Computed values

With HSEsol, we obtain for the (010) face of CdMg2S4Zn (space group Cm, #8) (thickness t = 9.9 Å) a calculated energy gap of 3.59 eV.